{"formula": "In2Ga3AlAs6", "sg": "#156", "xc": "DFT-PBEsol", "volume [Å³/atom]": 25}
{"formula": "KCuWN2", "sg": "#115", "xc": "DFT-PBE", "volume [Å³/atom]": 17}
{"formula": "Pb6SnSe7", "sg": "#139", "case": "uniaxially strained by -1% along [001]", "xc": "GFN1-xTB (tight binding)", "volume [Å³/atom]": 25}
{"formula": "BiSb3Se3Te3", "case": "atomically thin sheet", "xc": "PBE+D3(BJ)", "remark": "doubtful", "electron affinity [eV]": 4.7}